Computed values

When MnNbF6 in P-1 is calculated with r2SCAN+U and HSE06, the low-frequency dielectric constant is 7.2.

We ran r2SCAN+U and HSE06 on monoclinic cerium orthophosphate and found that its high-frequency relative permittivity is 3.27, its ε_ionic is 8.94, its optical refractive index is 1.81, its birefringence is 0.050, its sub-bandgap reflectance is 0.083 and its electronic polarizability αe is 7.78 Å³ per formula unit. In the lab, CePO4 (P21/c) shows a refractive index of 1.8 (monazite, at 589 nm, single rounded value).

When tetragonal SrMnSbF in P4/nmm is calculated with r2SCAN, the rms vibrational amplitude of strontium along a single axis at T = 0 K is 0.044 Å, the rms vibrational amplitude of manganese along a single axis at T = 0 K is 0.048 Å, the rms vibrational amplitude of antimony along a single axis at T = 0 K is 0.039 Å and the rms vibrational amplitude of fluorine along a single axis at T = 0 K is 0.065 Å.

We ran r2SCAN+rVV10 on BaTbAgS3 in C2/m and found that its F_vib(50 K) is 27 meV/atom, its F_vib(100 K) is 21 meV/atom, its F_vib(200 K) is -2 meV/atom, its F_vib(298 K) is -36 meV/atom, its F_vib(600 K) is -185 meV/atom and its F_vib(1000 K) is -442 meV/atom.

When silver subfluoride (Ag2F) in P-3m1 is calculated with r2SCAN, the a-axis plasma energy is 5.6 eV and the ωp (E ∥ c) is 2.3 eV.

We ran r2SCAN on Dy2OS2 in P21/c and found that its minimum Dy–O interatomic distance is 2.24 Å and its minimum Dy–S interatomic distance is 2.73 Å.

We ran r2SCAN and HSE06 on triclinic BaAg(SeO4)2 in P-1 and found that its low-frequency dielectric constant is 9.1.

When orthorhombic Cd2(SeO3)F2 in Pnma (at 300 K) is calculated with r2SCAN, the lattice thermal conductivity κL of an individual 100 nm crystallite along the a axis is 1.4 W/m-K, the lattice thermal conductivity κL of an individual 100 nm crystallite along the b axis is 1.7 W/m-K and the lattice contribution to the thermal conductivity along c within one grain of size 100 nm is 1.2 W/m-K.

When mobile holes (h⁺) in tetragonal ordered Hg0.5Zn0.5S in P-4m2 is calculated with HSE06 + SOC, the S at carrier concentration 1e+18 cm⁻³ and T = 300 K is 520 uV/K, the S at carrier concentration 1e+19 cm⁻³ and T = 300 K is 324 uV/K, the S at carrier concentration 1e+20 cm⁻³ and T = 300 K is 145 uV/K and the S at carrier concentration 1e+21 cm⁻³ and T = 300 K is 51 uV/K.

When tetragonal intermetallic Sc2MgGa2 in P4/mbm is calculated with r2SCAN, the F_vib(50 K) is 32 meV/atom, the F_vib(100 K) is 29 meV/atom, the F_vib(200 K) is 12 meV/atom, the F_vib(298 K) is -16 meV/atom, the F_vib(600 K) is -145 meV/atom and the F_vib(1000 K) is -375 meV/atom.

We ran r2SCAN + SOC on conduction electrons in orthorhombic GaAlO3 (gallium aluminum oxide) in Pna2_1 and found that its peak thermoelectric power factor per relaxation time at 300 K is 2.4 ×10¹⁰ W/(m K² s), its peak thermoelectric power factor per relaxation time at 600 K is 6.7 ×10¹⁰ W/(m K² s) and its peak thermoelectric power factor per relaxation time at 900 K is 12 ×10¹⁰ W/(m K² s).

We ran r2SCAN on hexagonal Ti4GeN3 in P6_3/mmc and found that its Tc using a Morel–Anderson pseudopotential μ* of 0.10 is 5.8 K and its Tc using a Morel–Anderson pseudopotential μ* of 0.16 is 2.1 K.

We ran HSE06 on triclinic Ca2MnCrO6 (calcium manganese chromium oxide) in P-1 and found that its high-frequency relative permittivity is 6.83, its optical refractive index is 2.61, its birefringence is 0.074, its sub-bandgap reflectance is 0.199 and its electronic polarizability αe is 16.4 Å³ per formula unit.

When cubic Lu2Ru2O7 (lutetium ruthenium oxide) in Fd-3m is calculated with r2SCAN, the average linear CTE at 100 K is 4.2 ×10⁻⁶ K⁻¹, the average linear CTE at 200 K is 6.7 ×10⁻⁶ K⁻¹, the average linear CTE at 300 K is 8.0 ×10⁻⁶ K⁻¹, the average linear CTE at 400 K is 8.7 ×10⁻⁶ K⁻¹, the average linear CTE at 500 K is 9.1 ×10⁻⁶ K⁻¹ and the average linear CTE at 700 K is 9.4 ×10⁻⁶ K⁻¹.

We ran r2SCAN+U on tetragonal FeTiSbO6 in P4_2nm and found that its F_vib(50 K) is 73 meV/atom, its F_vib(100 K) is 72 meV/atom, its F_vib(200 K) is 65 meV/atom, its F_vib(298 K) is 52 meV/atom, its F_vib(600 K) is -24 meV/atom and its F_vib(1000 K) is -179 meV/atom.

We ran r2SCAN+U and HSE06 on cubic Co5FeS8 (cobalt iron sulfide) in F-43m and found that its high-frequency relative permittivity is 11.0, its ε_ionic is 1.50, its optical refractive index is 3.32, its birefringence is 0.000, its sub-bandgap reflectance is 0.288 and its electronic polarizability αe is 40.8 Å³ per formula unit.